Simulation summary

When unstrained BN (cubic, zincblende, F-43m) is measured, the density is 3.48 g/cm³ (theoretical density). When unstrained BN (α-BN, graphite type, P-6m2) is measured, a = 2.504, c = 6.674 Å.
Task: estimate the r²SCAN+rVV10 result for BN (P-6m2) (+2% biaxial strain in the (0001) plane).
Answer: cell parameter a 2.552 Å, cell parameter along the c axis 6.458 Å, crystal density 2.263 g cm⁻³, average nearest-neighbour interatomic distance 1.473 Å, min. N–1NN distance 1.473 Å and longest N–X distance (X = first-shell neighbor) 1.473 Å